r2SCAN+rVV10 predicts that the reaction Si-Si + NH3 → Si-NH2 + H-Si of one molecule with one Si-Si bond in hydrogenated a-SiC containing 42 atom % H (Si$_{40}$C$_{44}$H$_{60}$ supercell) (at one 2.39 Å bond picked for a low product, with the attacked Si bonded to 1 H, 2 C and 1 Si, and the leaving Si to 2 C and 2 Si at angles of 95°, 115° and 130° to the bond) (remark: the glass is a bond-switching model) has a calculated E$_{LUMO}$ − E$_{HOMO}$ at Γ for the starting cell without the molecule of 2.84 eV, a calculated Γ-point electronic gap of the cell in the initial state (molecule in place, not yet reacted) of 2.88 eV, a calculated Γ-point band gap of the cell at the transition state of 2.81 eV and a calculated supercell band gap at Γ in the product state of 2.85 eV.

PBE0-D3(BJ) on r2SCAN+rVV10 geometries gives the reaction Ta-N + H2O → Ta-OH + H-N of one molecule with one Ta-N bond in Ta$_{3}$N$_{5}$ (amorphous) (at one 1.93 Å bond selected for low transition-state and product energies, attacked Ta coordinated by 6 N, leaving N by 2 Ta, Ta–N–Ta angle 145°) (remark: a learned potential made the glass; the attacked bond doesn't fully break) a calculated Γ-point band gap of the cell at the transition state of 3.09 eV and a calculated supercell band gap at Γ in the product state of 3.05 eV.